First-principles data

Task: estimate the MACE-MPA-0 (machine-learned potential) result for Sr₂Zr₃O₈ (space group C2/m, No. 12).
Answer: shear modulus (Hill average) 36.98 GPa, Young's modulus (Hill average) 98.57 GPa, highest zone-centre vibration of the computed cell 588.8 cm⁻¹, Poisson's ratio (Hill average) 0.333, longitudinal speed of sound in a polycrystal 5.647 km/s and transverse speed of sound in a polycrystal 2.828 km/s